First-principles data

HSE06 gives TlPtF3 [Pm-3m] a lowest optical-branch frequency at the BZ center (negative for an imaginary mode) of 35.13 cm⁻¹. r²SCAN gives BiY4Te3 [P2/c, No. 13] a DOS within ~0.4 eV of E_F of 0.504 states/eV per atom and a ΔE relative to the I4/mmm configuration of 1.721 meV/atom. PET-MAD-S 1.6 (machine-learned potential) gives Hg4AgAl3 [P4/mmm] a V/N of 20 Å³ per atom. r²SCAN predicts that Al4InNP4 [R3m, No. 160] has an E_f of -0.6 eV per atom. PBEsol predicts that Y3Co2Sn3 [C2/m] has a DOS within ~0.2 eV of E_F of 0.658 states/eV per atom. LDA predicts that Ni3Ru5 [Cmmm, No. 65] (same cell size and shape as Co5Ni3) has a DOS within ~0.2 eV of E_F of 1.034 states/eV per atom. r²SCAN gives W5Te8 [C2/m, No. 12] (same cell size and shape as Cr5Te8) a DOS within ~0.4 eV of E_F of 0.618 states/eV per atom. HSE06 gives Al3SbO7 [R3m, No. 160] a calculated band gap of 4.0 eV. PBEsol gives FeB-type manganese monoboride [Pnma, No. 62] (-1.5% uniaxial deformation along [010]) a calculated band gap of 0.0 eV. In the lab, unstrained MnB (Pnma) shows a band gap of 0 eV (a metal, no gap). r²SCAN+rVV10 gives Pt2TiSe5Te [Cm, No. 8] (remark: doubtful: the gap is so narrow that the bands may be inverted) an electron effective mass m* of 1.45 m0. HSE06 gives GaAlCs2C4O12 [P-1, No. 2] an E_onset (α = 10 μm⁻¹) of 7.157 eV, a 589 nm reflectivity of 5.545 %, an optical constant n at 589 nm of 1.616, an extinction coefficient k at 589 nm of 0.000, an optical constant n at 193 nm of 1.851 and an extinction coefficient k at 193 nm of 0.009. r²SCAN predicts that Ti3TaP4 [C2, No. 5] (at 8 gigapascals) has a calculated band gap of 0.0 eV.